{"formula": "unsupported 8-cation-layer (111) slab cleaved from ferroelectric o-HfO2 (Pca21)", "case": "polar axis c, with 4 × (O replaced by 2 F) on each face per 45 Å² cell", "xc": "r2SCAN+rVV10", "remark": "the same calculation in HSE06 missed its lab check; the k-mesh can miss a band edge", "ionization energy from the bulk VBM at the positive polar surface [eV]": 7.81, "IE from the bulk valence band edge (P⁻ face) [eV]": 10.16}
{"formula": "free-standing (101) slab of tetragonal (P42/nmc) ZrO2 with 4 cation layers", "case": "indexed on a 3.6 × 3.6 × 5.2 Å cell, bare", "xc": "HSE06 on r2SCAN+rVV10 geometries", "remark": "this method missed its lab check; the k-mesh can miss a band edge", "average bulk-referenced IP of the two surfaces [eV]": 8.27}
{"formula": "slab model of the monoclinic Hf0.5Zr0.5O2 (100) surface (P21/c, free-standing, 6 cation layers)", "case": "Hf and Zr in alternate planes, with 1 HCl taken up on each face per 27 Å² cell", "xc": "one-shot HSE06 on r2SCAN+rVV10 orbitals and geometries", "remark": "not checked against measurements; sensitive to the arrangement of H; the k-mesh can miss a band edge", "ionization potential (IP) at the face with the higher vacuum level [eV]": 8.99, "IE (lower-E_vac face) [eV]": 8.96, "EA (higher-vacuum-level surface) [eV]": 3.90, "electron affinity of the surface with the lower vacuum level [eV]": 3.87, "calculated energy band gap (counting any surface states) [eV]": 5.09}